First-principles data

Sc3Ga (10-10) surface (P63/mmc, No. 194), 10.7 Å film / HSE06 / calculated band gap: 0.00 eV
InAlBP3 (010) surface (Imm2, No. 44), 5.5 Å film / HSE06 / calculated band gap: 0.00 eV
FePd3 (100) surface (I4/mmm, No. 139), 7.7 Å film / WC / calculated band gap: 0.00 eV; vs expt.: bulk FePd3 (Pm-3m): band gap 0 eV (a metal, no gap)
HfTiMnRh, (110) film, about 9 Å thick, with Cu for the outermost Mn / HSE06 / calculated band gap: 0.00 eV
Sr4Ag4TeS3Br4 (I4mm, No. 107) / TPSSh / calculated band gap: 1.49 eV
Pt3CuAl2 (110) surface (P4/mmm, No. 123), 8.0 Å film / PBEsol / calculated band gap: 0.00 eV
VAl5 (P6322), (10-10) surface, 8.4 Å film / PBEsol+DMFT / calculated band gap: 0.00 eV
KNa2LaI6 (R3, No. 146) / r²SCAN / calculated band gap: 3.66 eV
Cs4BeP2 (11-20) surface (R-3m, No. 166), 6.0 Å film / HSE06 / calculated band gap: 0.92 eV
HfPt2S6 (R-3, No. 148), 2D sheet, 1 layer / HSE06+D3 / calculated band gap: 2.47 eV
CsO3Br (11-20) surface (R3m, No. 160), 6.4 Å film / HISS+SOC / calculated band gap: 6.97 eV
Ti3VC3 (001) surface (Cmcm, No. 63), 6.5 Å film / PBEsol / calculated band gap: 0.00 eV